Crystal	Space group	Case	expt.	Method	Result
Ni2V4O9	P-3c1	-	-	r2SCAN	largest local moment 1.52 Bohr magnetons; saturation magnetization 0.16 T; energy by which FM order is favored over the best competing order -83 meV per magnetic atom
Y4Mg3In	Im-3m, cubic	-	-	r2SCAN	B0 50 GPa
Y4SiN3	P63/mmc, hexagonal	-	-	r2SCAN	formation energy -1.58 eV atom⁻¹
Sr3Bi2O	Cmcm	-	-	r2SCAN+rVV10	formation energy -1.67 eV atom⁻¹
Tb2Ir2Sn	C2/c, monoclinic	-	-	r2SCAN	formation energy -0.93 eV atom⁻¹
1T-zirconium diselenide	-	-	-	r2SCAN+D4	rigidity modulus 21 GPa; elastic modulus 52 GPa
schreibersite (triiron phosphide)	-	-	-	r2SCAN	average volume per atom 11.3 Å³ per atom
NiIrP	F-43m, cubic	-	-	r2SCAN	ρ_calc 11.97 g cm⁻³; E_hull (compound itself excluded from the hull) -21 meV atom⁻¹; cohesive energy Ec 5.57 eV atom⁻¹; DOS at EF 0.50 per eV per atom
Y4CoGa3	Pmm2, orthorhombic	-	-	r2SCAN	total magnetic moment per atom 0.13 Bohr magnetons per atom
Y2Cd	P63/mmc, hexagonal	-	-	r2SCAN	average volume per atom 28.2 Å³ per atom
Ca2CoSi2O7	P-421m, tetragonal	-	-	HSE06	calculated minimum direct band gap 4.49 eV
Cs2Ag2ZrTe4	C222	-	-	G0W0@r2SCAN (with r2SCAN's spin-orbit coupling added)	calculated smallest direct gap from G0W0 with spin-orbit coupling 2.73 eV; calculated G0W0+SOC direct–fundamental gap difference 0.36 eV
Zn16Se15Br	Cm	-	-	PBEsol	formation energy -0.62 eV atom⁻¹
Ti2GaN	P63/mmc, hexagonal	-	density 5.75 g/cm³ (hexagonal, calculated from lattice parameters)	r2SCAN	ρ_calc 5.78 g cm⁻³; E_hull (compound itself excluded from the hull) -41 meV atom⁻¹; cohesive energy Ec 5.57 eV atom⁻¹; DOS at EF 0.41 per eV per atom
Ba7B4Se13	C2/c, monoclinic	-	-	the study of doping limits (r2SCAN+rVV10, against HSE06's band edges)	depth of the n-type pinning level below the bottom of the conduction band 0.68 eV; p-type Fermi-level pinning energy above the valence-band maximum -0.10 eV; larger of the n-type and p-type doping limits 0.68 eV
Zr2Ni6Cu	C2/m	(13-1) surface, no spin	-	r2SCAN	surface energy 2.35 J m-2